Q: What does r²SCAN give for KCaSb (space group P4/nmm)?
A: The formation energy from the elements is -0.99 eV per atom.

Q: What does r²SCAN give for a (101)-oriented surface of Fe3Co7 (space group C2/m)?
A: The workfunction is 4.85 eV.

Q: What does r²SCAN give for HfTa2B4 (space group Immm)?
A: The crystal density is 13.02 g/cc, the signed distance to the hull of all other phases (positive above) is 17 meV atom⁻¹, the E_coh is 7.67 eV per atom and the electronic density of states at the Fermi level N(EF) is 0.13 per eV per atom.

Task: estimate the r²SCAN result for the (20-21) surface of Hf6PtSn2 (space group P-62m).
Answer: E_surf 1.86 J m⁻²

Task: estimate the r2SCAN+rVV10 result for VPt8 (space group I4/mmm).
Answer: mean atomic volume 14.8 Å3/atom

Q: What does r²SCAN give for a (010)-oriented surface of CuGeAsS (space group Pmn21)?
A: The E_surf is 0.41 J m⁻².

Q: What does r2SCAN, at 300 K with vibrations give for Sr5La5CuNi4O20 (space group P1)?
A: The vibrationally corrected r²SCAN volume at 300 K is 13.14 Å3/atom.

Q: What does r²SCAN give for the H(i) defect in Ti2AlN (space group P63/mmc)?
A: The binding energy for single-H insertion is -0.02 eV, the ΔV on adding one H atom is 1.4 Å3 and the change in total magnetization of the cell upon insertion of one H atom is 0.00 μB.

Q: What does r²SCAN give for the (100) surface of NbSn (space group P213) (remark: on (100), N next to Nb and Sn, H to Nb)?
A: The r2SCAN energy of NH3 fragments coadsorbed on neighboring sites is -1.34 eV.

Task: estimate the r²SCAN result for Ba2ThS6 (space group P42/nmc).
Answer: bulk elastic modulus 50 GPa

Task: estimate the a hydrogen-like model (on r2SCAN+rVV10's band mass) result for the Be(As) defect in GeAs2Se4 (space group R-3m) (remark: a hydrogen-like estimate).
Answer: acceptor ionization energy 0.00 eV and min(ET − EV, EC − ET) for the deepest defect level 0.00 eV

Q: What does r²SCAN give for the neutral V(Zn) defect in KZnAs (space group P63/mmc) (Zn-rich)?
A: The E_form is 2.23 eV.

Task: estimate the r²SCAN result for Dy2Fe14Al3 (space group R3m) (remark: 4f moments left out).
Answer: magnetization M 1.81 μB per atom

Task: estimate the r²SCAN result for Fe5CoAl6 (space group P2/m).
Answer: rms Fermi velocity 2.22 10⁵ m/s, plasma frequency ωp along a 2.52 eV, plasma frequency for light polarized along b 1.93 eV and plasma frequency ωp along c 2.43 eV

Task: estimate the r²SCAN result for Cu2MgSiTeSe3 (space group Cm).
Answer: crystal density 4.86 g/cc, signed distance to the hull of all other phases (positive above) 47 meV atom⁻¹ and E_coh 3.56 eV per atom

Q: What does r²SCAN give for the (130) surface of Hf2ZrAs (space group Cmcm)?
A: The ΔE_ads of undissociated NH3 at the r²SCAN level is -1.31 eV.

Q: What does r2SCAN+rVV10 give for rhombohedral Bi2Se3 (space group R-3m)?
A: The crystal density is 7.48 g/cc and the E_coh is 3.08 eV per atom.
In experiments on Bi2Se3 (R-3m), the density is 7.51 g/cm³ (298 K) and the cohesive energy is 2.62 eV per atom (heats of formation).

Task: estimate the PBE0 result for CrZr8Si7O32 (space group I-4).
Answer: mean atomic volume 9.8 Å3/atom

Task: estimate the r2SCAN+U result for a (01-1)-oriented surface of Cu3ZnV4O14 (space group P1).
Answer: anion-site hydrogen adsorption energy ΔE_ads -1.04 eV

Task: estimate the r2SCAN+rVV10 result for ZnIn2SnP4 (space group I-42m).
Answer: crystal density 4.67 g/cc, signed distance to the hull of all other phases (positive above) 7 meV atom⁻¹ and E_coh 3.38 eV per atom

Task: estimate the DD-r2SCANH with spin-orbit coupling result for perovskite CaPbO3.
Answer: computed band gap Eg 2.17 eV

Task: estimate the r²SCAN result for Ba3SrRu2O9 (space group C2/c).
Answer: mean atomic volume 15.6 Å3/atom

Q: What does r²SCAN give for HfOS (space group P4/nmm)?
A: The formation energy from the elements is -2.75 eV per atom.

Q: What does r²SCAN give for 3C-SiC (remark: no self-trapped carrier was found)?
A: The hole self-trapping energy is 0.00 eV.